orthorhombic Cs2Ir5O10 (Amm2) by r2SCAN -> bulk modulus 55 GPa
triclinic Tl2Ba5Mn5(SO4)12 (P1) by r2SCAN+U -> bulk modulus 32 GPa
monoclinic Ba10La2Cu3O6N6 (C2/m) by r2SCAN -> bulk modulus 75 GPa
tetragonal Al2BiSb (P-4m2) by r2SCAN -> bulk modulus 50 GPa
tetragonal BaSrCaH4F2 (I4mm) by r2SCAN -> bulk modulus 45 GPa
tetragonal Sr4AcAsSe4 (I4/mmm) by r2SCAN+rVV10 -> bulk modulus 50 GPa
Cs2Ba4Ag20Au3 (R3m) by r2SCAN+rVV10 -> bulk modulus 36 GPa
Ti2Ge (P4/nmm) by r2SCAN -> bulk modulus 130 GPa
monoclinic YNiO3 perovskite by r2SCAN+U -> bulk modulus 191 GPa
rhombohedral GaAl12 (R-3m) by r2SCAN -> bulk modulus 90 GPa
Zr3C2Bi2 (R-3m) by r2SCAN -> bulk modulus 56 GPa
monoclinic Ta10C9 (C2/m) by r2SCAN -> bulk modulus 302 GPa
triclinic Pd16BeBi7 (P-1) by r2SCAN -> bulk modulus 113 GPa
Sc8ThN9 (P-31m) by r2SCAN -> bulk modulus 203 GPa
cubic Cu3PSe4 (P-43m) by r2SCAN+rVV10 -> bulk modulus 75 GPa
Li2SrGeS4 (I-42m) by r2SCAN -> bulk modulus 45 GPa